When the Si-Al pair (Si_Hf–Al_Hf) in HfO2 (space group Pca2_1, #29) (charge 0, spin 1/2, about C1 symmetry, nucleus: O with 1 Si at 1.67 Å and 2 Hf at 2.22 to 2.33 Å, 2.67 Å from the atom with the most spin) is calculated with r2SCAN on HSE06 geometries (remark: a lower, rearranged state exists; the electron may be partly the host's own; the sign means little, as η is near 1), the electric quadrupole interaction constant eQV_zz/h of O-17 is 4.31 MHz.
When C on Al's site next to Zn on Al's site in α-Al2O3 (space group R-3c) (charge +2, spin 1, about C1 symmetry, nucleus: O with 3 Al at 1.86 to 2.06 Å, 2.73 Å from the atom with the most spin) is calculated with r2SCAN on HSE06 geometries, the electric quadrupole interaction constant eQV_zz/h of O-17 is -10.6 MHz and the spin density integrated over the atom's Voronoi cell is 0.676 electrons.